At the HSE06 level, an Al vacancy defect in Al4(P2S6)3 [C2] (2a site at (0, 0.35, 0)) (remark: further charges may be stable) shows a transition level above valence band (0/-1) of 0.58 eV, a transition level below conduction band (0/-1) of 2.62 eV, a transition level above valence band (-1/-2) of 0.67 eV, a transition level below conduction band (-1/-2) of 2.54 eV, a transition level above valence band (-2/-3) of 1.23 eV and a transition level below conduction band (-2/-3) of 1.97 eV.
According to r2SCAN+rVV10 with HSE06 band edges, a substitutional N impurity at the Se site in ZnIn2TeSe3 [P1] (1a site at (0.39, 0.92, 0.26)) (remark: further charges may be stable) has a transition level above valence band (0/-1) of 0.61 eV and a transition level below conduction band (0/-1) of 1.05 eV.
At the r2SCAN with HSE06 band edges level, Te on the S site in Ag2Al2TeS3 [C2] (on the 4c site with fractional coordinates (0.25, 0.29, 0.7)) shows a transition level above valence band (+1/0) of 0.51 eV and a transition level below conduction band (+1/0) of 2.09 eV.
According to HSE06, Cu on Zn's site next to Si on Zn's site in wurtzite ZnO [P63mc] has a transition level above valence band (+2/+1) of 1.79 eV and a transition level below conduction band (+2/+1) of 0.75 eV.